First-principles data

Formula; Symmetry; Theory; Theoretical bandgap [eV]
monoclinic CaMg2Hg3O6; C2/m; HSE06; 3.41